Calculated properties

formula & symmetry & case & functional & remark & surface formation energy [J/m^2] & lab value \\
\hline
NiPt(112̄0) surface & R3̄m & t_film = 8.0 Å & LDA & - & 2.6 & - \\
ScInO₃(112̄0) surface & R3c & t_film = 10.8 Å & PBEsol & - & 1.4 & - \\
WC-type NbN(112̄0) surface & - & t_film = 7.4 Å & PET-MAD-S 1.6 (machine-learned potential) & - & 3.3 & - \\
PdAu(100) surface & P4/nmm & t_film = 5.7 Å & PBE & - & 1.2 & - \\
Si2CGe & R3m & (11-20) surface, 10.1 Å film & MACE-MPA-0 (machine-learned potential) & - & 0.6 & - \\
AuAlTe2 & P3m1 & (11-20) surface, 6.6 Å film & LDA & doubtful: it includes the strain energy of another functional's geometry & 0.2 & - \\
Ga₂NAs(100) surface & Pmn2₁ & t_film = 3.6 Å & PBEsol & - & 0.5 & - \\
InGa2As2Sb & P3m1 & (11-20) surface, 4.3 Å film & r2SCAN+D3(BJ) & doubtful: it includes the strain energy of another functional's geometry & 0.5 & - \\
Au₂CuSn₃(101̄0) surface & P3̄m1 & t_film = 3.7 Å & PET-MAD-S 1.6 (machine-learned potential) & - & 0.6 & - \\
Cu₂GeSe₃(010) surface & Cc & t_film = 17.6 Å & PW91 & doubtful: it includes the strain energy of another functional's geometry & 0.4 & - \\
ordered CdSe₀.₅Te₀.₅(112̄0) surface & R3m & t_film = 11.1 Å & MACE-MPA-0 (machine-learned potential) & - & 0.2 & - \\
In₃Cu₅O₄(100) surface & P2 & t_film = 4.5 Å & PW91 & doubtful: it includes the strain energy of another functional's geometry & 0.4 & - \\
ordered NbAs₀.₅P₀.₅(010) surface & Imm2 & t_film = 3.4 Å & PBE+rVV10L & doubtful: it includes the strain energy of another functional's geometry & 2.0 & - \\
NiSi(010) surface & Pmmn & t_film = 9.8 Å & r²SCAN & doubtful: it includes the strain energy of another functional's geometry & 1.8 & - \\
IrSn₄(110) surface & Ccce & t_film = 5.6 Å & r²SCAN & doubtful: it includes the strain energy of another functional's geometry & 0.6 & - \\
TaWC(112̄0) surface & P3m1 & t_film = 4.6 Å & PET-MAD-S 1.6 (machine-learned potential) & - & 3.7 & - \\
PdNi(100) surface & C2/m & t_film = 4.3 Å & PBEsol & - & 1.8 & - \\
Mo₂N(101̄1) surface & R3̄m & t_film = 4.9 Å & PET-OMat-S (machine-learned potential) & - & 2.0 & - \\
ilmenite-type LiNbO₃(101̄1) surface & R3̄ & t_film = 13.0 Å & MACE-MPA-0 (machine-learned potential) & - & 0.7 & - \\
HfTiN2 & P-3m1 & (10-10) surface, 5.3 Å film & PET-OMat-S (machine-learned potential) & - & 1.6 & - \\
MgZr(112̄0) surface & R3̄m & t_film = 7.6 Å & PET-OMat-S (machine-learned potential) & - & 1.2 & - \\
TaNb₂C₃(101̄0) surface & P3̄m1 & t_film = 11.0 Å & rVV10 & doubtful: it includes the strain energy of another functional's geometry & 3.2 & - \\
C54 TiSi₂(100) surface & Fddd & t_film = 4.8 Å & LDA & doubtful: it includes the strain energy of another functional's geometry & 2.3 & - \\
MoNi & P4/mmm & (101) surface, 6.4 Å film & PBEsol & - & 2.6 & - \\
Ti₄VCN₄(001) surface & Immm & t_film = 22.3 Å & PBE & doubtful: it includes the strain energy of another functional's geometry & 2.7 & - \\
ordered Ga₀.₇₅Al₀.₂₅P₀.₅As₀.₅(112̄0) surface & R3m & t_film = 3.9 Å & PBEsol & - & 0.6 & - \\
IrNiSi2 & Pmn21 & (100) surface, 5.2 Å film & LDA & - & 2.5 & - \\
ordered Ga₀.₆Al₀.₄P₀.₈As₀.₂(010) surface & Cm & t_film = 3.9 Å & PBEsol & - & 0.7 & - \\
TiO₂(010) surface & Pnma & t_film = 3.7 Å & PBEsol & - & 0.4 & TiO2 (rutile, P42/mnm): mean surface energy = 2.2 J/m² (calorimetry) \\
rock-salt BaTe & Fm-3m & (110) surface, 19.7 Å film & PBEsol & - & 0.6 & - \\
LaAu₂Sn(110) surface & Fm3̄m & t_film = 7.7 Å & PBE & - & 0.7 & - \\
Co₂Ag(110) surface & I4/mmm & t_film = 9.4 Å & PBEsol & - & 1.9 & - \\